At the r2SCAN+SOC level, a Zn atom occupying a Cu lattice site in Sc2CuSi3 (Fmmm, #69) (1 out of 6) shows a substitutional energy of 0.66 eV.
According to r2SCAN+D3(BJ)-ATM, a Hg atom occupying a Cd lattice site in Cu2CdSiS2Se2 (C2, #5) (1 out of 4) (remark: doubtful: it includes the strain energy of another functional's geometry) has a substitutional energy of 1.04 eV.
At the PET-OMat-S (machine-learned potential) level, a Mn atom occupying a Fe lattice site in FeAl6 (Cmcm, #63) (1 out of 4) shows a substitutional energy of 0.18 eV.
According to SCAN+rVV10, Ge substituting for In in YScInN3 (Pmmn) (1 in 8) (remark: doubtful: it includes the strain energy of another functional's geometry) has a substitutional energy of 1.71 eV.
At the r2SCAN+SOC level, Au substituting for Ge (site 1 of 2) in Ge (P43212) (1 in 48) (remark: doubtful: it includes the strain energy of another functional's geometry) shows a substitutional energy of 1.19 eV.
At the MACE-MPA-0 (machine-learned potential) level, a P atom occupying a Zn lattice site in LiNbO3-type ZnSnO3 (R3c, #161) (1 out of 8) shows a substitutional energy of 2.29 eV.
At the TM level, a Te atom occupying a Sb lattice site (site 1 of 2) in CsRbCd2Sb2 (P4mm, #99) (1 out of 8) (remark: doubtful: it includes the strain energy of another functional's geometry) shows a substitutional energy of -0.62 eV.
According to r2SCAN, Ir substituting for Pt (site 5 of 6) in Pt6Pd4Si5 (C2) (1 in 12) has a substitutional energy of -0.07 eV.